According to DFT (PBEsol), rock-salt GaSb has an average volume per atom of 23.1 Å³/atom.
At the DFT (r2SCAN) level, Ca3Ga8 in Immm (+2% biaxial strain in the (001) plane, other dimensions held) shows an average nearest-neighbor distance ⟨dNN⟩ of 2.723 Å, a min. Ca–1NN distance of 3.259 Å and a maximum first-shell bond length around calcium of 3.428 Å.
According to DFT (LDA), MoSeTe in P-3m1 (-1.2% biaxial strain in the (0001) plane) has an average volume per atom of 21.1 Å³/atom.
According to WC, PbSeTeZn in P3m1, #156 has an average volume per atom of 33.6 Å³/atom.